Within HSE06, the (010) surface of WO3 in P2_12_12_1 (outermost layer a half-occupied layer of WO, subsurface O, from the bulk band edges) is found to have an ionization energy of 9.55 eV.

The (210) surface of HfOS in P2_13 (outermost layer O, subsurface OS, from the bulk band edges) was studied in r2SCAN, where its ionization energy equals 6.86 eV.

The (001) surface of Ba2SrWO6 in I4/m (outermost layer O, subsurface 2 Ba, from the bulk band edges) was studied in HSE06, where its ionization energy equals 5.01 eV.

The (101) surface of Rb2CrF5 in Pnma (outermost layer Rb, subsurface 2 F, from the bulk band edges) was studied in r²SCAN+U, where its ionization energy equals 5.60 eV.

Within HSE06, the (001) surface of Sr(OH)2 in Pnma (ending in OH over H, O and Sr, from the bulk band edges) is found to have an ionization energy of 7.07 eV.

Within HSE06, the (110) surface of filled skutterudite ThRu4P12 (outermost layer a half-occupied layer of P, subsurface P, from the bulk band edges) is found to have an ionization energy of 5.01 eV.

The (001) surface of Ba2NiF6 in I4/mmm (outermost layer a half-occupied layer of Ba, subsurface 2 F, from the bulk band edges) was studied in r²SCAN+U, where its ionization energy equals 3.87 eV.

Within HSE06, the (110) surface of MgGa2S4 in C2/c (ending in S (out of GaS) over Ga (out of GaS), S (out of GaS), Ga (out of GaS) and S, from the bulk band edges) is found to have an ionization energy of 6.80 eV.

Within HSE06, the (001) surface of BaPt2S3 in P41212 (ending in S (out of BaS3) over 2 Pt, from the bulk band edges) is found to have an ionization energy of 6.18 eV.

The (10-12) surface of CaMg2As2 in P-3m1 (outermost layer As, subsurface Mg, from the bulk band edges) was studied in HSE06, where its ionization energy equals 4.71 eV.

The (0001) surface of CaMoF6 in R-3 (outermost layer 3 F, subsurface Mo, from the bulk band edges) was studied in r²SCAN+U, where its ionization energy equals 7.87 eV.

Within HSE06, the (100) surface of K3La(AsO4)2 in P2_1 (outermost layer K, subsurface O, from the bulk band edges) is found to have an ionization energy of 6.19 eV.

Within HSE06, the (100) surface of YScO2S in P4mm (outermost layer a half-occupied layer of ScOS, subsurface YO, from the bulk band edges) is found to have an ionization energy of 6.16 eV.

The (100) surface of Sb2SeS2 in Pnma (outermost layer S, subsurface SbS, from the bulk band edges) was studied in HSE06, where its ionization energy equals 5.12 eV.

Within r2SCAN, the (001) surface of LaTa3O9 in C2/m (outermost layer La2O3, subsurface 6 O, from the bulk band edges) is found to have an ionization energy of 4.70 eV.

Within HSE06, the (10-1) surface of Y2Bi2O7 in P2_1 (outermost layer O, subsurface Bi, from the bulk band edges) is found to have an ionization energy of 5.71 eV.

The (111) surface of InF2 in C2/c (outermost layer F, subsurface F, from the bulk band edges) was studied in r2SCAN, where its ionization energy equals 5.32 eV.

Within HSE06, the (10-1) surface of Ca3Al2As4 in C2/c (outermost layer Al, subsurface CaAs, from the bulk band edges) is found to have an ionization energy of 4.17 eV.

The (111) surface of La2MgPtO6 in P2_1/c (outermost layer O, subsurface 3 O, from the bulk band edges) was studied in HSE06, where its ionization energy equals 6.39 eV.

Within r2SCAN, the (010) surface of Sr2Ir(OH)8 in P2_1/c (outermost layer H, subsurface O, from the bulk band edges) is found to have an ionization energy of 4.27 eV.

Within r2SCAN, the (21-34) surface of HfNb3O6 in R-3 (ending in HfNb3O6 over HfNb3O6, from the bulk band edges) is found to have an ionization energy of 4.10 eV.

The (010) surface of La2W2O9 in P-1 (ending in W over 2 O, from the bulk band edges) was studied in r2SCAN, where its ionization energy equals 7.54 eV.

The (10-1) surface of Ba3P4O13 in P-1 (outermost layer Ba, subsurface Ba and O, from the bulk band edges) was studied in HSE06, where its ionization energy equals 6.42 eV.

The (001) surface of Ca2Fe7O11 in C2/m (outermost layer O, subsurface Fe, from the bulk band edges) was studied in r2SCAN, where its ionization energy equals 4.89 eV.

The (100) surface of Pb9O4Br10 in P4/n (outermost layer Pb, subsurface Br, from the bulk band edges) was studied in HSE06, where its ionization energy equals 6.80 eV.

Within r²SCAN+rVV10, the (0001) surface of TeSe2 in R-3m (outermost layer Se, subsurface Te, from the bulk band edges) is found to have an ionization energy of 5.43 eV.

Within r2SCAN, the (10-10) surface of RhF3 in R-3c (outermost layer RhF3, subsurface RhF3, from the bulk band edges) is found to have an ionization energy of 6.78 eV.

The (110) surface of NiSb2F8 in C2/c (outermost layer 2 F, subsurface Sb, from the bulk band edges) was studied in r²SCAN+U, where its ionization energy equals 8.69 eV.

The (10-1) surface of kermesite (Sb2OS2) in P-1 (ending in S over S and 2 Sb, from the bulk band edges) was studied in r²SCAN+rVV10, where its ionization energy equals 5.39 eV.

The (001) surface of Sr3Fe2O5 in Immm (ending in O over Sr, from the bulk band edges) was studied in HSE06, where its ionization energy equals 3.46 eV.

Within HSE06, the (001) surface of Ca3Ga2O6 in I4/mmm (outermost layer O, subsurface Ca, from the bulk band edges) is found to have an ionization energy of 5.63 eV.

Within r²SCAN+rVV10, the (100) surface of ordered ZnSnSb0.5As1.5 in C2 (outermost layer a half-occupied layer of SbAs, subsurface ZnSn, from the bulk band edges) is found to have an ionization energy of 4.84 eV.